With LAK, we obtain for Mo$_3$S$_3$Br (R$\bar{3}$) (r2SCAN-optimized geometry) a Sharvin conductance per unit area through the (0001) plane of 0.186 ×10¹⁵ S/m², a Sharvin conductance per unit area through the (10$\bar{1}$0) plane of 0.202 ×10¹⁵ S/m², a Sharvin conductance per unit area through the (11$\bar{2}$0) plane of 0.205 ×10¹⁵ S/m² and a Sharvin conductance per unit area through the (10$\bar{1}$1) plane of 0.200 ×10¹⁵ S/m².

With DFT-r2SCAN, we obtain for a tungsten-for-gallium substitution (WGa) in zincblende GaP (lowest-energy configuration for each charge state) (remark: not checked against measurements) an elastic dipole P at charge +1, Fermi level at the valence band maximum, with P$_{ij}$ = P δ$_{ij}$ (positive for expansion of the host) of 2.6 eV.

Calculations on rutile TiO$_2$ with 1 Ti replaced by Ge in a supercell of 8 formula units (monoclinic Cm structure, constrained to the MoO$_2$ lattice in the (110) film plane) with r2SCAN+rVV10 (remark: not checked against measurements; for one orientation of the dopants) yield an average bond length at the Ti sites of 1.919 Å, a shortest Ti bond length of 1.811 Å, a Ti-site ECoN of 5.5, a maximum displacement d$_{max}$ of Ti from its ideal site of 0.28 Å, an average bond length at the Ge sites of 1.855 Å and a shortest Ge bond length of 1.845 Å.

Calculations on rutile-type IrO$_2$ (r2SCAN-optimized geometry) with DFT-PBEsol yield a Sharvin conductance per unit area through the (001) plane of 0.529 ×10¹⁵ S/m², a Sharvin conductance per unit area through the (100) plane of 0.686 ×10¹⁵ S/m², a Sharvin conductance per unit area through the (110) plane of 0.649 ×10¹⁵ S/m², a Sharvin conductance per unit area through the (101) plane of 0.583 ×10¹⁵ S/m² and a Sharvin conductance per unit area through the (111) plane of 0.611 ×10¹⁵ S/m².

Calculations on an O atom (bonded to 1 In, 1 Ga and 1 Zn at 1.84 to 2.04 Å) in a-InGaZnO$_4$ obtained at a quenching rate of 270 K ps⁻¹ (defect-free, melt-quenched sample 1) with HSE06 on r2SCAN geometries (remark: such values missed their lab check; a learned potential made the glass) yield a ¹⁷O C_Q of 6.05 MHz.

With transition-state theory on r2SCAN+rVV10 (no better than guessing on published processes), we obtain for the initial uptake of dicarbonyl(methylcyclopentadienyl)(nitrosyl)molybdenum after the inhibitor acetylacetone (enol) (100 Pa; a layer with a one-molecule gap in each cell wherever it stays) on uncovered TiN(100) compared with amorphous SiO$_2$ having an OH density of 4.1 nm⁻² (precursor gas at 10 Pa) (remark: this method missed its lab check on sticking probabilities; first steps on ideal surfaces, not a film's selectivity; one patch of a glass that a learned potential made; the slab has a lower form; this approach missed its lab check on selectivity; uptake on TiN(100) is rough) a log₁₀ of the uptake-rate ratio of TiN(100) to SiO$_2$ at 150 °C of 7.2, a log₁₀ of the uptake-rate ratio of TiN(100) to SiO$_2$ at 250 °C of 5.5 and a log₁₀ of the uptake-rate ratio of TiN(100) to SiO$_2$ at 350 °C of 4.3.

Calculations on interstitial C in monoclinic HfO2 (P21/c) (net spin 1 μB at charge -3 and 0 μB at charge -4, in a metastable form at charge -3) with DD-r2SCAN (remark: one charge is never the lowest (negative U); the same atoms are lower as another defect; an unsure charge correction; the host also self-traps holes; such values missed their lab check) yield an emission FWHM at 0 K for hole capture in charge state -4 of 0.48 eV.

Calculations on a hydrogen interstitial paired with a monovacancy (H$_{\mathrm{i}}$–V$_{\mathrm{Ge}}$) in Ge-I (total magnetization (μB): 0 for q = -1, 1 for q = -2) with HSE06 + one-dimensional multiphonon theory (remark: the spin is unsure; from an extrapolated curve; other routes probably dominate; such values missed their lab check badly, and real capture can be far faster) yield a direct multiphonon electron capture cross-section at 300 K, charge state -1 of 8.1e-19 cm², a direct multiphonon electron capture cross-section at 150 K, charge state -1 of 2.5e-21 cm², a direct multiphonon electron capture cross-section at 450 K, charge state -1 of 8.1e-18 cm², an electron capture coefficient C$_n$ at 300 K by direct multiphonon capture, initial charge state -1 of 2e-11 cm³/s and an activation energy of the electron capture cross-section near 300 K, charge state -1 of 0.17 eV.

With r2SCAN+rVV10, we obtain for an inhibitor layer of methoxytrimethylsilane (bound by SiMe3(OMe) → SiC4H11O* + ½ H2) on bare Cu(111) (1.48 nm² cell, 0.7 molecules per nm²) (remark: this layer may not form) a mean carbon-copper bond length to the surface of 2.24 Å, a mean oxygen-copper bond length to the surface of 2.18 Å, a mean Bader charge of the largest adsorbed fragment of a molecule of -0.38 e and a shift in the slab cell's dipole moment on inhibitor coverage, relative to the uninhibited surface (positive end towards vacuum counted as positive) of 0.69 e Å.

Calculations on an O vacancy near the interface of SiO$_2$ on the polar faces of GaN (1.4 Å inside the a-SiO$_2$ layer, measured from interface 2 with the N-face (000$\bar{1}$) of GaN, site bonded to 2 Si atoms) with HISS (remark: one site in one model; a metastable level in HSE06; the same calculation in HSE06 missed its lab check) yield a (+1/0) charge transition level above the VBM of GaN of 1.56 eV.

With B2GP-PLYP-D3(BJ)//ωB97X-D3(BJ), we obtain for gaseous Pd(allyl)2 (name: bis(allyl)palladium) (remark: not checked against measurements; spin-contaminated) a vertical ionization energy of 7.84 eV and an adiabatic ionization energy of 7.51 eV.

Calculations on a manganese-for-silicon substitution (MnSi) in 4H-SiC (P6$_3$mc) (4H polytype, charge 0, spin 3/2, on the hexagonal site of Si, about C3v symmetry, nucleus: C with 4 Si at 1.88 to 1.89 Å, 4.77 Å from the atom with the most spin, mean of 3 alike) with PBEsol on HSE06 geometries (remark: may be spin-contaminated) yield an isotropic HFCC for ¹³C of 3.47 MHz, an anisotropic ¹³C HFC A$_{aniso}$ (A∥ = A$_{iso}$ + 2A_aniso) of 0.44 MHz and a net unpaired spin inside the atomic Voronoi polyhedron of 0.009 electrons.

Calculations on the splitting of surface-bound SiH into hydrogen and silicon adatoms on the (110) face of molybdenum already carrying 7.1 SiCl per square nanometer (simulation cell of 1.12 nm² in the surface plane) with optB88-vdW//rev-vdW-DF2 (remark: not checked against measurements) yield a reaction energy for separately adsorbed reactants and products of 0.72 eV.

Calculations on amorphous Ti$_{42}$Si$_8$N$_{50}$ with one added W atom (largest interstitial voids as initial sites, relaxed, arithmetic mean over sites) with DFT-r2SCAN (remark: a learned potential made the glass) yield a Bader charge of W at its equilibrium site of 0.98 e, a V$_{Bader}$(W) at the energy minimum of 16.2 Å^3, a W magnetic moment at the energy minimum of 0.0 μB and a shortest interatomic distance from W after relaxation of 2.00 Å.

With DD-RSH-CAM, we obtain for a gallium-for-silicon substitution (GaSi) in β-Si$_3$N$_4$ (P6$_3$/m) (remark: this method missed its lab check on levels) a zero-phonon energy for electron capture at a centre of charge 0 of 5.50 eV, an E$_{rel}$ (e⁻ capture at q = 0) of 1.01 eV, an average phonon energy for electron capture in charge state 0 of 85 meV, a S (Huang–Rhys, lower bound) for e⁻ capture at q = 0 of 11.9, a classical electron capture barrier ΔE$_b$ (initial charge 0) of 4.99 eV and a PL band maximum ħω_max for radiative capture of a CBM electron in charge state 0 of 4.49 eV.

Calculations on AlCl3 adsorbed on a full inhibitor layer of (dimethylamino)trimethylsilane (bound by SiMe3(NMe2) → SiC5H14N* + ½ H2; 2.0 per nm²) on clean W(110) surface (lateral cell area: 1.48 nm²) with transition-state theory on optB88-vdW//r2SCAN+rVV10 (remark: not checked against measurements; with estimated vibrations) yield an Arrhenius desorption activation energy of the intact molecule at 250 °C of 1.43 eV, a log10(k$_{des}$/s⁻¹) for molecular desorption at 150 °C of -0.4, a log10(k$_{des}$/s⁻¹) for molecular desorption at 250 °C of 2.9 and a log10(k$_{des}$/s⁻¹) for molecular desorption at 350 °C of 5.1.

With RPBE on r2SCAN+rVV10 geometries, we obtain for one Sb atom on free-standing monolayer 1H-WSe2 with two neighbouring empty Se columns (remark: not checked against measurements; leaving the opening costs more) a trans-sheet penetration energy barrier measured from the as-landed position of 2.11 eV.

With DFT-PBEsol, we obtain for the step along [1-11] on the (110) surface of MoSi2 (C11b structure, unreconstructed, one layer high, from the vicinal (2 1 -1) surface with terraces 5.9 Å wide, third lowest-energy edge termination in PBEsol at midway chemical potentials, whose least coordinated atom is Mo with 5 neighbours, with 1 fewer Si atom per period than the crystal and its terraces would have) (remark: the same calculation in r2SCAN+rVV10 missed its lab check) a ledge energy per edge period with μ at the mean of its pure-element bounds of 1702 meV, a formation energy per unit length of step edge (chemical potentials centered between the pure-element bounds) of 377.0 meV/Å, a step energy per repeat unit under Mo-rich conditions (Δμ_Mo = 0 relative to elemental Mo) of 1250 meV and a step energy per repeat unit under Si-rich conditions (Δμ_Si = 0 relative to elemental Si) of 2155 meV.

Calculations on a Zn atom (bonded to 4 O at 1.91 to 2.06 Å) in a-InGaZnO (In:Ga:Zn = 1:1:2) (defect-free, melt-quenched sample 1) with HSE06 on r2SCAN geometries (remark: such values missed their lab check; a learned potential made the glass) yield a ⁶⁷Zn quadrupole coupling C_Q (eQV_zz/h) of 22.2 MHz.

Calculations on gaseous AlBr3(CO) (name: tribromo(carbonyl)aluminium) with r2SCAN-D4//ωB97X-D3(BJ) (remark: not checked against measurements) yield a vertical ionization energy of 9.84 eV, an adiabatic ionization energy of 9.79 eV, an E(neutral) − E(anion) with both at the neutral equilibrium geometry of 0.66 eV, an EA_ad of 1.89 eV and a vertical detachment energy of the anion of 2.86 eV.

With transition-state theory on optB88-vdW//r2SCAN+rVV10, we obtain for the reaction O-H* + Ru(tmm)(CO)3 → O-Ru(CO)3(tmm·H)* (Ru(tmm)(CO)3 = tricarbonyl(trimethylenemethane)ruthenium) at a full inhibitor layer of (dimethylamino)trimethylsilane (bound by SiMe3(NMe2) + H* → SiC3H9* + C2H7N; 2.5 per nm²), less one molecule per cell, on amorphous Si$_2$N$_2$O (1.7 NH$_2$/nm², 3.4 OH/nm², 3.4 NH/nm²) (in-plane cell area 1.18 nm², pressure of the gas 10 Pa) (remark: not checked against measurements; its edge-sharing tetrahedra may be unusually reactive; one patch of a glass that a learned potential made; the slab has a lower form; with estimated vibrations) a log10 of the first-order rate constant for reaction of the adsorbed species, in s⁻¹, at 250 °C of -8.4.

With DFT-HSE06, we obtain for YNiAl$_3$ (Pnma) (r2SCAN cell and atomic positions, with c > a > b) a mean Fermi velocity v$_F$ of 6.16 ×10⁵ m/s.

With LC-ωPBE-D3(BJ)/SMD//B3LYP-D4, we obtain for the aqueous reaction HF + SiH(OSiH3)3 → SiHF(OSiH3)2 + SiH3(OH) (undissociated molecules at 1 mol/L in pure water, no explicit solvent) (remark: checked against only a few measurements; the continuum hydrates HF too weakly) a ΔG at 25 °C of -22.9 kJ/mol.

With B2GP-PLYP-D3(BJ)//ωB97X-D3(BJ), we obtain for the gas-phase dissociative ionization e⁻ + GeH(vinyl) → GeH + C2H3⁺ + 2 e⁻ (remark: not checked against measurements) a 0 K thermochemical limit for the reaction of 11.77 eV.

With PBEsol + defect scattering theory, we obtain for Pd vacancy in Pd2Si (P-62m) (the 3f Pd site) (remark: not checked against measurements; the crystal distorts easily, so it may depend on the cell; may depend on the cell's size) an average residual resistivity per at.% over crystal directions, dilute limit of 14.8 μΩ cm per at.%.

Calculations on a vacancy on the oxygen sublattice paired with a lithium-for-zinc substitution (VO–LiZn) in wurtzite ZnO (P6$_3$mc) (lowest-energy configuration for each charge state) with DD-r2SCAN (remark: not checked against measurements) yield a lowest eigenvalue of the elastic dipole tensor in charge state -1, with the Fermi level at the VBM (positive for lattice expansion) of -11.3 eV, a median eigenvalue of P$_{ij}$ for q = -1 and E$_F$ = E$_v$ (positive = lattice expansion) of -11.0 eV and a largest principal elastic dipole component, q = -1, Fermi level referenced to and set at the VBM (positive sign for lattice dilation) of -7.0 eV.

With DD-PBE0 on HSE06 geometries, we obtain for a monovacancy paired with selenium at a substitutional site (VSi–SeSi) in diamond cubic Si (Fd$\bar{3}$m) (charge -1, spin 1/2, about Cs symmetry, nucleus: Si with 4 Si at 2.36 Å, 4.05 Å from the atom with the most spin, mean of 2 alike) (remark: sensitive to the k-mesh) a net unpaired spin inside the atomic Voronoi polyhedron of 0.018 electrons.

Calculations on hydrogen transfer from adsorbed Ta(NH)I$_2$ to the N-terminated ε-TaN(10$\bar{1}$1) surface to form adsorbed TaNI$_2$ with harmonic transition-state theory on optB88-vdW//rev-vdW-DF2 (remark: the same calculation in rev-vdW-DF2 missed its lab check on barriers) yield a log10 k$_f$(200 °C) in s⁻¹ of 2.8, a log10 k$_f$(300 °C) in s⁻¹ of 4.5, a log10 k$_f$(400 °C) in s⁻¹ of 5.8 and a log10 of the backward rate constant in site⁻¹ s⁻¹ at 300 °C and unit coverages of -2.0.

Calculations on chlorine at a substitutional site (ClC) in diamond (C) (charge -1, spin 1, about C2v symmetry, nucleus: C with 4 C at 1.53 to 1.56 Å, 2.56 Å from the atom with the most spin, mean of 4 alike) with DD-PBE0 on HSE06 geometries yield an isotropic HFCC for ¹³C of 8.74 MHz, an anisotropic ¹³C HFC A$_{aniso}$ (A∥ = A$_{iso}$ + 2A_aniso) of 0.68 MHz and a net unpaired spin inside the atomic Voronoi polyhedron of 0.011 electrons.

With r2SCAN+rVV10, we obtain for bare Ag(111) following chlorine adsorption, 3.5 × 10¹⁴ cm⁻² Cl added (lateral cell area of 0.86 nm²) a ⟨q$_{Bader}$⟩ before modification, surface Ag sites taking up 1 added Cl of -0.02 e, a mean QTAIM (Bader) atomic charge of surface Ag in the modified surface, 1 added Cl attached of 0.14 e, a pre-modification average Ag–Ag back-bond distance (bonds that remain unbroken) at surface Ag sites that bind 1 added Cl of 2.881 Å and a mean Ag–Ag back-bond length after modification, intact back bonds of surface Ag bonded to 1 added Cl of 2.885 Å.

Calculations on a Ga atom (bonded to 5 O; 3.84 Å from the defect) at interstitial H (charge -1; as H on metal; nearest metals Ga at 1.8 Å, Zn at 1.9 Å, In at 2.0 Å, Ga at 3.3 Å and Zn at 3.7 Å) in amorphous In-Ga-Zn oxide (In:Ga:Zn = 2:2:1) with DFT-r2SCAN (remark: not checked against measurements; a learned potential made the glass; usually not the lowest form at this charge; without the cell's charged background, about 0.2 eV higher per unit of positive charge; with the core hole its sign may differ) yield a ΔE$_B$(Ga 1s, initial state) with respect to the pristine-film Ga average of 0.07 eV and a change in the atom's initial-state Ga 1s binding energy on introducing the defect of -0.03 eV.

Calculations on a Ga atom (neighbours O at 1.85, 1.85, 1.89 and 1.91 Å; nearest metal Ga at 2.99 Å; 4.38 Å from the defect) at an O vacancy (charge +1; the missing O was bonded to 3 Ga; nearest metals Ga at 1.8 Å, Ga at 1.9 Å, Ga at 2.6 Å, Ga at 3.1 Å and Ga at 3.5 Å) in glassy Ga$_2$O$_3$ with DFT-r2SCAN (remark: a learned potential made the glass; this form is never the stable one in HSE06) yield a s-like net spin within the atom's PAW radius of 0.004 electrons, a p-projected spin density integrated over the atomic PAW sphere of 0.004 electrons and a local d spin magnetization in the PAW sphere of 0.001 electrons.